Computed values

Within r2SCAN, zirconium beryllium iodide (Zr<sub>2</sub>Be<sub>2</sub>I) (P-6m2) is found to have a ρ of 6.00 g/cm^3, a decomposition energy (negative if stable) of 70 meV/atom, a cohesive energy of 4.45 eV atom⁻¹ and a DOS at E<sub>F</sub> of 0.70 per eV per atom.
LaMgPd2 (Fm-3m) was studied in r2SCAN, where its ρ equals 7.37 g/cm^3, its cohesive energy equals 4.12 eV atom⁻¹ and its DOS at E<sub>F</sub> equals 0.522 per eV per atom.
the Sr-Cu compound SrCu (P6<sub>3</sub>/mmc) was studied in r2SCAN, where its ρ equals 4.02 g/cm^3, its decomposition energy (negative if stable) equals -29 meV/atom, its cohesive energy equals 2.92 eV atom⁻¹ and its DOS at E<sub>F</sub> equals 0.51 per eV per atom.
Mg<sub>2</sub>(PO<sub>4</sub>)(OH) (magnesium phosphate hydroxide) (Pnma) was studied in r2SCAN, where its ρ equals 2.85 g/cm^3, its decomposition energy (negative if stable) equals 6 meV/atom and its cohesive energy equals 5.19 eV atom⁻¹. Measurements on Mg2(PO4)(OH) (holtedahlite, P31m) find a density of 2.94 g/cm³ (measured specific gravity, natural sample).
Within r²SCAN+rVV10, CsPbBr<sub>3</sub> (caesium lead bromide) (R-3) is found to have a ρ of 4.58 g/cm^3, a decomposition energy (negative if stable) of 62 meV/atom and a cohesive energy of 3.08 eV atom⁻¹. When CsPbBr3 (orthorhombic, Pnma) is measured, the density is 4.87 g/cm³ (300 K).
Within r2SCAN, Na2ZrTeO6 (P21/c) is found to have a ρ of 5.04 g/cm^3, a decomposition energy (negative if stable) of -33 meV/atom and a cohesive energy of 4.96 eV atom⁻¹.
thallium copper aluminum fluoride (Tl<sub>2</sub>CuAlF<sub>6</sub>) (Fm-3m) was studied in r2SCAN, where its ρ equals 7.25 g/cm^3, its decomposition energy (negative if stable) equals 86 meV/atom and its cohesive energy equals 4.24 eV atom⁻¹.
Within r2SCAN, LaBiO<sub>2</sub>Cl<sub>2</sub> (P2<sub>1</sub>/m) is found to have a ρ of 6.40 g/cm^3, a decomposition energy (negative if stable) of -12 meV/atom and a cohesive energy of 4.89 eV atom⁻¹.
BiNaF₄ (P4/mmm) was studied in r2SCAN, where its ρ equals 5.99 g/cm^3.
Within r²SCAN+rVV10, the Au-In-Ga-Sn compound Au<sub>2</sub>InGa<sub>2</sub>Sn (P-4m2) is found to have a ρ of 9.97 g/cm^3, a decomposition energy (negative if stable) of 25 meV/atom, a cohesive energy of 3.48 eV atom⁻¹ and a DOS at E<sub>F</sub> of 0.29 per eV per atom.
strontium calcium beryllium arsenide (SrCaBe<sub>4</sub>As<sub>4</sub>) (P-3m1) was studied in r²SCAN+rVV10, where its ρ equals 4.22 g/cm^3, its decomposition energy (negative if stable) equals 10 meV/atom and its cohesive energy equals 3.95 eV atom⁻¹.
barium magnesium bismuth fluoride (BaMgBiF) (P4/nmm) was studied in r2SCAN, where its ρ equals 6.00 g/cm^3, its decomposition energy (negative if stable) equals -20 meV/atom and its cohesive energy equals 3.83 eV atom⁻¹.